Simulation summary

Task: estimate the ωB97M-V//ωB97X-D3(BJ) result for gaseous MnCp(CO)(NCMe) (name: (acetonitrile)(carbonyl)(cyclopentadienyl)manganese) (remark: not checked against measurements; a ground state's spin is unsure).
Answer: IP_vert 5.73 eV and adiabatic ionisation energy 5.11 eV